* polar orthorhombic (Pca21) ZrO2 with Ge on 3.12% of the cation sites, stress-free, one quasi-random Zr31GeO64 cell, uniform polarization reversal through the tetragonal structure: HSE06 on r2SCAN+rVV10 geometries calculated bandgap energy (at the transition state) 5.74 eV
* GaAs (F-43m) with Si on 3.12% of the Ga sites (6.9×10²⁰ cm⁻³), periodic array of neutral dopants, at the undoped r2SCAN lattice, no spin-orbit coupling: TASK on r2SCAN geometries (remark: the same calculation in HSE06 missed its lab check) Burstein–Moss shift ΔE_BM (undoped host, rigid bands, same electron concentration) 0.728 eV, optical effective mass of the undoped host in the rigid-band approximation at the same electron concentration 0.209 m0, rigid-band unscreened plasma energy of the pristine host at equal electron density 2.13 eV
* gas-phase reaction MgCpCl → MgCp + Cl: a collision-limit estimate on r2SCAN-D4//PBE0-D3(BJ) (remark: not checked against measurements) upper-bound log10 k(p→∞) at 200 °C, with k in s⁻¹ -35.3, upper-bound log10 k(p→∞) at 300 °C, with k in s⁻¹ -26.2, upper-bound log10 k(p→∞) at 400 °C, with k in s⁻¹ -19.8
* ZnO (P63mc) with Sr on 6.25% of the Zn sites (2.6×10²¹ cm⁻³), periodic array of neutral dopants, at the undoped r2SCAN lattice, no spin-orbit coupling: LAK on r2SCAN geometries (remark: the same calculation in HSE06 missed its lab check) calculated doped-minus-undoped band gap difference using the host-like band edges 0.106 eV
* gaseous ReOCl3, name: trichlorooxorhenium: r2SCAN-D4//ωB97X-D3(BJ) (remark: the singlet is spin-contaminated, so the true gap is probably about twice this) singlet–triplet electronic energy gap (E_S − E_T) 0.20 eV
* zinc–hafnium neutral-atom pair in isolation, lowest-energy electronic state found: scalar-relativistic r2SCAN E_HOMO at R = 2.4 Å -4.34 eV, E_HOMO at R = 2.6 Å -4.20 eV
* perovskite SrTiO3 with 3 Ba for Sr in 4 formula units, lowest arrangement found, (001) film at -1% biaxial strain, space group Pm: r2SCAN+rVV10 (remark: not checked against measurements; functionals give different space groups; for one orientation of the dopants) VBM O fraction 0.99, Ti character of the CBM 0.95
* amorphous In-Zn oxide (In:Zn = 5:1), O atom (bonded to 3 In and 1 Zn; 3.63 Å from the defect) at an O vacancy holding two H (charge +2; as one H on metal and a hydroxyl; the missing O was bonded to 4 In and 1 Zn; nearest metals Zn at 2.0 Å, In at 2.3 Å, In at 2.6 Å, In at 2.7 Å and In at 2.8 Å): r²SCAN (remark: not checked against measurements; a learned potential made the glass; without the cell's charged background, about 0.2 eV higher per unit of positive charge; with the core hole its sign may differ) initial-state oxygen 1s core-electron binding energy minus its mean value in the film without defects -0.21 eV, initial-state O 1s core-level shift (CLS) from the same atom's binding energy in the pristine structure 0.14 eV
* overlayer of NO on Si-terminated TaSi2(10-12), supercell area of 1.53 nm²: r2SCAN+rVV10//rev-vdW-DF2 (remark: not checked against measurements; the surface itself rearranges; at best metastable in rev-vdW-DF2; lies above a mixture of thinner and denser layers in rev-vdW-DF2; may be too high, as it was run without spin) mean adsorption energy per adsorbate at 8.5 per nm² (negative values mean binding) -1.93 eV
* SiH3(NMe2) adsorbed on hydroxylated monoclinic HfO2(-111), with 2.3 terminal OH and 2.3 bridging OH per nm², coverage 0.76 per nm², intact: RPA@PBEsol//r2SCAN+rVV10 (remark: not checked against measurements) ΔE_ads (negative means binding) -1.19 eV
* α-cristobalite SiO2(101) with 4.9 single silanols per nm², band of the bend of OH bonded to Si (mixed with the Si-O stretch of OH bonded to Si; one mode per cell) at the reacting site before the step O-HfCl3* + H2S → O-HfCl2(SH)* + HCl (earlier: HfCl4 binds at O-H and loses Cl as HCl), 1.6 nm² cell: r2SCAN+rVV10 contribution of the assigned motion to the band 52 %
* HfO2 on InGaZnO4 (both amorphous), In atom (bonded to 5 O at 2.09 to 2.21 Å; 2.5 Å from the defect's centre; 3.7 Å into the amorphous InGaZnO4 from the interface) at interstitial H (charge +1; 5.8 Å into the amorphous InGaZnO4 from the interface) in a stack: HSE (remark: one small model of the interface; includes a wider rearrangement of the stack) IAO partial charge on In in the ground state 1.25 e